trigonal SrLaPt2Ga2 (P-3m1) was studied in r2SCAN meta-GGA, where its calculated E_g equals 0.00 eV.
orthorhombic Hf2Ni2Si3 (Cmcm) was studied in HSE06 hybrid DFT, where its calculated E_g equals 0.00 eV.
Within HSE06 hybrid DFT, monoclinic VSbO5 (C2/c) is found to have a calculated E_g of 3.49 eV.
Within r2SCAN meta-GGA, La2PdCuSi2 (P-6m2) is found to have a calculated E_g of 0.00 eV.
trigonal Ra3CdTa2O9 (P-3m1) was studied in HSE06 hybrid DFT, where its calculated E_g equals 5.16 eV.
Within HSE06 hybrid DFT, rhombohedral Cu2Cr3SnS8 (R-3m) is found to have a calculated E_g of 0.00 eV.
K6Mg2O5 (C2/m) was studied in HSE06 hybrid DFT, where its calculated E_g equals 3.10 eV.
cubic Cs2KRuCl6 (Fm-3m) was studied in HSE06 hybrid DFT, where its calculated E_g equals 2.04 eV.
Within HSE06 hybrid DFT, monoclinic C10H22O2 (P21/c) is found to have a calculated E_g of 7.51 eV.
Within r2SCAN meta-GGA, orthorhombic TiCoNi2 (Amm2) is found to have a calculated E_g of 0.00 eV.
Within HSE06 hybrid DFT, tetragonal MgInGaSe4 (I-4) is found to have a calculated E_g of 2.52 eV.
trigonal Rb3AgCo2Cl8 (P-3m1) was studied in HSE06 hybrid DFT, where its calculated E_g equals 4.01 eV.
Within HSE06 hybrid DFT, triclinic C10H17N7O2 (P-1) is found to have a calculated E_g of 2.91 eV.
Ac3Ta2O2N5 (I4/mmm) was studied in HSE06 hybrid DFT, where its calculated E_g equals 1.28 eV.
Within HSE06 hybrid DFT, tetragonal Sr3Cu2O4Cl2 (I4/mmm) is found to have a calculated E_g of 2.45 eV.
Within HSE06 hybrid DFT, trigonal InCrWO6 (P-31c) is found to have a calculated E_g of 3.15 eV.
Within HSE06 hybrid DFT, monoclinic PbIn2I8 (C2/m) is found to have a calculated E_g of 2.58 eV.
Within HSE06 hybrid DFT, monoclinic TbYO2(OH)2 (Pm) (remark: 4f levels left out) is found to have a calculated E_g of 5.69 eV.
Within r2SCAN meta-GGA, tetragonal Mo5Ge3 (I4/mcm) is found to have a calculated E_g of 0.00 eV. In experiments on it, the band gap is 0 eV (metallic, no gap).
Within HSE06 hybrid DFT, orthorhombic CsCoNpSe3 (Cmcm) is found to have a calculated E_g of 0.84 eV.
Within HSE06 hybrid DFT, rhombohedral Dy3TmS6 (R-3) (remark: 4f levels left out) is found to have a calculated E_g of 3.62 eV.
trigonal Cm2O2Se (P-3m1) was studied in r2SCAN meta-GGA, where its calculated E_g equals 2.16 eV.
Within HSE06 hybrid DFT, monoclinic BaAg2SiTe3Se (Cm) is found to have a calculated E_g of 0.95 eV.
Within GW (G0W0@r2SCAN), tetragonal Ca2SiB2O7 (P-421m) is found to have a calculated E_g of 9.08 eV.
Within HSE06 hybrid DFT, monoclinic Bi2CrS4 (C2/m) is found to have a calculated E_g of 0.77 eV.
tetragonal K2AsOF5 (I4mm) was studied in HSE06 hybrid DFT, where its calculated E_g equals 5.58 eV.
Within HSE06 hybrid DFT, monoclinic Cs2Y2USe6 (C2/m) is found to have a calculated E_g of 2.53 eV.
Within r2SCAN meta-GGA, Y2AgIn8 (P4/mmm) is found to have a calculated E_g of 0.00 eV.
Within HSE06 hybrid DFT, trigonal Li2Ta2O3F6 (P3121) is found to have a calculated E_g of 5.50 eV.
Within HSE06 hybrid DFT, RbLiMnSe2 (I-4m2) is found to have a calculated E_g of 3.14 eV.
monoclinic MnSnSbO6 (C2/c) was studied in HSE06 hybrid DFT, where its calculated E_g equals 2.22 eV.
monoclinic TiSnTe6 (C2/m) was studied in HSE06 hybrid DFT, where its calculated E_g equals 0.65 eV.